Computed values

GGA-PBE run on NiAuSn₈ in C222, -1% biaxial strain in the (001) plane finished: density of states within about 0.2 eV of the Fermi energy = 0.416 states/eV per atom, E_strain = 1.789 meV atom⁻¹, average of the two in-plane principal stresses (tension taken as positive) = -1.176 GPa
GGA-PBEsol run on Mg₃Cd in Pm-3m, +1.6% uniaxial strain along [001] finished: density of states within about 0.2 eV of the Fermi energy = 0.410 states/eV per atom, mean carrier speed at the Fermi energy = 10.36 10⁵ m/s, E_strain = 0.970 meV atom⁻¹, uniaxial stress (+ tensile, − compressive) = 0.602 GPa